First-principles data

oxygen on Pt_ML/Ru(0001) exposed to 3 L O2 at 350 K by kinetic Monte Carlo on r2SCAN (our DFT code) -> coverage of adsorbed oxygen 0.00 ML
oxygen on Mo(110), after 3 L of O2 at 350 K by kinetic Monte Carlo on r2SCAN (our DFT code) -> coverage of adsorbed oxygen 0.092 ML
oxygen on the (110) face of niobium after a 300-langmuir dose of O2 at 200 K by kinetic Monte Carlo on PET-MAD (a learned potential) -> coverage of adsorbed oxygen 0.91 ML
oxygen on Pd_ML/Ru(0001) exposed to 1 L O2 at 450 K by kinetic Monte Carlo on r2SCAN (VASP) -> coverage of adsorbed oxygen 0.00 ML
oxygen on the (111) face of rhodium after a 1-langmuir dose of O2 at 300 K by kinetic Monte Carlo on PET-MAD (a learned potential) -> coverage of adsorbed oxygen 0.30 ML
oxygen on the (110) face of tungsten after a 3-langmuir dose of O2 at 350 K by kinetic Monte Carlo on r2SCAN (VASP) -> coverage of adsorbed oxygen 0.087 ML
oxygen on the (0001) face of ruthenium after a 4-langmuir dose of O2 at 400 K by kinetic Monte Carlo on PET-MAD (a learned potential) -> coverage of adsorbed oxygen 0.56 ML
oxygen on Rh_ML/Ir(111) exposed to 50 L O2 at 450 K by kinetic Monte Carlo on r2SCAN (VASP, hop ceiling: 10) -> coverage of adsorbed oxygen 0.44 ML